First-principles data

DFT (r2SCAN) predicts that KLiSiAs2 (C2/m) has a density-of-states mass of conduction electrons of 0.28 m_e, an effective density of states for electrons at T = 300 K of 3.8e+18 cm^-3, an energy difference between the first and second conduction bands of 0.77 eV, a hole mass of 0.65 m_e, a density-of-states mass md* for holes of 1.7 m_e and a VB effective density of states at 300 K of 5.7e+19 cm^-3.
DFT (r2SCAN) predicts that ordered Ba0.25Sr0.75Cu2B2O6 (P222) has a density-of-states mass of conduction electrons of 7.3 m_e, an effective density of states for electrons at T = 300 K of 4.9e+20 cm^-3, a ΔE to next CB (same spin) of 0.00 eV, a hole mass of 5.1 m_e, a density-of-states mass md* for holes of 6.9 m_e and a VB effective density of states at 300 K of 4.5e+20 cm^-3.